First-principles data

| compound | symmetry | case | functional | Al Bader charge (mean of 2 atoms, 4.5 Å from defect centre) [e] |
|---|---|---|---|---|
| α-Al2O3 | R-3c | Te on O's site, charge 0 | DFT-r2SCAN | 2.50 |